First-principles data

optB88-vdW run on Cu4InGa3O8 in P-3m1, +2% biaxial strain in the (10-10) plane (remark: doubtful) finished: hole mass (harmonic mean over directions) = 2.775 m_e
optB88-vdW run on lithium silver bromide Li₄AgBr₅ in I4/mmm finished: hole mass (harmonic mean over directions) = 0.533 m_e
PBE run on SrMn2O4 in C2/c finished: hole mass (harmonic mean over directions) = 2.229 m_e, largest spin moment on one atom = 3.478 μB
r2SCAN run on 51R-SiC, ε_biax = +1.5% in the (0001) plane finished: hole mass (harmonic mean over directions) = 0.505 m_e, energy relative to the unstrained cell = 8.654 meV/atom, mean in-plane stress, positive in tension = 8.794 GPa [measured: SiC (6H, P63mc): hole mass 1 m_e (p-type, Hall measurements)]
PBE run on potassium silver niobium sulfide K₂AgNbS₄ in Fddd finished: hole mass (harmonic mean over directions) = 1.523 m_e
LDA run on LiF in Fm-3m, +1.6% uniaxial strain along [001], other dimensions held (remark: doubtful) finished: hole mass (harmonic mean over directions) = 2.361 m_e
LDA run on Sc₂InAl₃Mg₃O₁₂ in Cm (remark: doubtful) finished: hole mass (harmonic mean over directions) = 2.332 m_e
optB88-vdW run on CdZn₅S₃Se₃ in P3m1, shear strain of +1.5% between the [11̄00] and [112̄0] directions finished: hole mass (harmonic mean over directions) = 0.316 m_e
LDA run on GeSiO₄ in Pmn2₁, shear strain of +3% between the [001] and [100] directions finished: hole mass (harmonic mean over directions) = 1.265 m_e
GFN1-xTB (tight binding) run on SnGeSi₄N₈ in Pm, (001)-plane biaxial strain: +2.4%, cell clamped out of plane finished: hole mass (harmonic mean over directions) = 2.292 m_e, energy relative to the unstrained cell = 14.33 meV/atom, mean in-plane stress, positive in tension = 7.805 GPa
LDA run on MgAl₂S₂Se₂ in R3̄m, (0001)-plane biaxial strain: -2.4%, cell clamped out of plane finished: hole mass (harmonic mean over directions) = 0.826 m_e, energy relative to the unstrained cell = 11.25 meV/atom, mean in-plane stress, positive in tension = -3.614 GPa
LDA run on indium gallium phosphide In₂GaP₃ in Imm2, -0.75% strain applied along the [100] axis finished: hole mass (harmonic mean over directions) = 0.148 m_e, energy relative to the unstrained cell = 0.445 meV/atom, uniaxial stress, positive in tension = -0.793 GPa
r2SCAN run on LaYBr₃Cl₃ in P6̄, ε_biax = +1.5% in the (0001) plane (remark: doubtful) finished: hole mass (harmonic mean over directions) = 1.083 m_e
r2SCAN run on Ga2AlAs3 in P3m1, on the lattice of Ga2AlP3 finished: hole mass (harmonic mean over directions) = 0.205 m_e
PBE run on cubic LaAlO₃, (111)-plane biaxial strain: +2%, cell clamped out of plane (remark: doubtful) finished: hole mass (harmonic mean over directions) = 0.871 m_e
LDA run on indium iodide InI, sheet, +1% in-plane uniaxial strain perpendicular to the shortest lattice vector finished: hole mass (harmonic mean over directions) = 0.225 m_e, energy relative to the unstrained cell = 0.101 meV/atom, uniaxial stress, positive in tension = 0.064 N/m
MS2 run on ceria (CeO₂) in Fm3̄m, ε_biax = -2% in the (111) plane (remark: doubtful) finished: hole mass (harmonic mean over directions) = 1.348 m_e
PBEsol run on tantalum vanadium molybdenum oxide TaVMoO₈ in Cm finished: hole mass (harmonic mean over directions) = 2.267 m_e
PBE+D3(BJ) run on ice VIII (H₂O), shear strain of +3.6% between the [110] and [001] directions finished: hole mass (harmonic mean over directions) = 3.506 m_e, energy relative to the unstrained cell = 0.368 meV/atom, shear stress = 0.516 GPa
LDA run on lead titanium tin oxide Pb₂TiSnO₆ in Pmm2 finished: hole mass (harmonic mean over directions) = 0.546 m_e
r2SCAN run on cubic Li3Bi in Fm-3m, -1.5% uniaxial strain along [111] finished: hole mass (harmonic mean over directions) = 0.221 m_e, energy relative to the unstrained cell = 1.236 meV/atom, uniaxial stress, positive in tension = -1.388 GPa
PBE run on lithium scandium fluoride LiScF₄ in R3̄m (remark: doubtful) finished: hole mass (harmonic mean over directions) = 2.529 m_e
PBEsol run on Li2Sr2CTe in Pmn21, -1.6% uniaxial strain along [100] finished: hole mass (harmonic mean over directions) = 0.797 m_e, energy relative to the unstrained cell = 1.324 meV/atom, uniaxial stress, positive in tension = -1.139 GPa
optB88-vdW run on scandium gallium aluminum oxide Sc₂GaAlO₆ in Cm, +0.75% strain applied along the [100] axis (remark: doubtful) finished: hole mass (harmonic mean over directions) = 2.215 m_e